{"formula": "(11-20) HfZrCN surface", "sg": "P3m1", "case": "8.0 Å slab", "xc": "AM05", "remark": "doubtful: it includes the strain energy of another functional's geometry", "specific surface energy [J/m^2]": 3.13}
{"formula": "Mg2In9Sn", "sg": "P4/mmm", "case": "Al substituting for Mg, 1 in 4", "xc": "optPBE-vdW", "mean density of states in a window of roughly ±0.4 eV centred on EF [states/eV per atom]": 0.433}
{"formula": "MAX-phase Mo2GaC", "case": "substitutional W impurity at the Mo site, sublattice concentration 1/16", "xc": "DFT-r2SCAN", "cell parameter a [Å]": 3.059, "length of lattice vector c [Å]": 13.07, "average distance from the dopant site to its 3 nearest neighbors [Å]": 2.100, "ΔV_atom/V_atom [%]": 0.009}
{"formula": "Zr2Pt2GaAl", "sg": "P-6m2", "case": "neutral Al-site vacancy, 36-site supercell", "xc": "TM", "mean density of states in a window of roughly ±0.4 eV centred on EF [states/eV per atom]": 0.677}
{"formula": "(1 0 0) ScZr2Zn5 surface", "sg": "I4/mmm", "case": "6.6 Å slab", "xc": "DFT (LDA)", "mean density of states in a window of roughly ±0.2 eV centred on EF [states/eV per atom]": 0.861}
{"formula": "(0 0 1) MoNi2 surface", "sg": "Cmcm", "case": "10.4 Å slab", "xc": "DFT-PBEsol", "mean density of states in a window of roughly ±0.2 eV centred on EF [states/eV per atom]": 0.784}
{"formula": "Nb4W2Si3Ge", "sg": "Amm2", "xc": "MACE-MPA-0 (machine-learned potential)", "cell volume per atom [Å³ per atom]": 15.4}
{"formula": "FeCoPt", "sg": "I4mm", "case": "(100) surface, 6.7 Å film", "xc": "HSE12s", "computed bandgap energy [eV]": 0.00}